DFT results

e + AsH(C2H3) → AsH + C$_2$H$_3$⁻ (dissociative attachment, gas phase) by r²SCAN-D4//ωB97X-D3(BJ) (remark: not checked against measurements) -> thermochemical threshold energy at 0 K 2.47 eV
low-density a-InGaZnO$_4$ model with ρ = 5.53 g·cm⁻³, O atom (bonded to 1 In, 1 Ga and 1 Zn; 3.59 Å from the defect) at interstitial H (charge -1; as a hydroxyl; nearest metals Ga at 2.4 Å, Zn at 2.5 Å, In at 3.1 Å, Ga at 3.4 Å and Zn at 3.6 Å) by r2SCAN (remark: such values missed their lab check; a learned potential made the glass; metals trap two of the electrons, and in HSE06 such forms are almost never as stable as charge +1; includes a lasting rearrangement of the glass) -> quadrupole coupling C_Q of ¹⁷O 4.42 MHz, field-gradient asymmetry η 0.08